{"formula": "Ga vacancy close to the interface between an amorphous SiO₂ layer and the amorphous InGaZnO₄ beneath it", "case": "2.6 Å into the amorphous InGaZnO4 from interface 1", "xc": "HSE06", "remark": "one site in one model; the glass itself may hold the carrier; includes a wider rearrangement of the stack; this method missed its lab check", "transition level above valence band of amorphous InGaZnO4 (-1/-3) [eV]": 1.66}
{"formula": "N substituting for O near the a-Al₂O₃/a-InGaZnO₄ interface", "case": "0.6 Å into the amorphous InGaZnO4 from interface 2, at a site bonded to 1 Al + 1 Ga + 1 In", "xc": "r²SCAN", "remark": "one site in one model; one charge is only metastable; the glass itself may hold the carrier; includes a wider rearrangement of the stack; not converged with the cell's size; an unsure charge correction; its depth differs with its charge; the same calculation in HSE06 missed its lab check", "transition level above valence band of amorphous InGaZnO4 (+4/+3) [eV]": 1.67}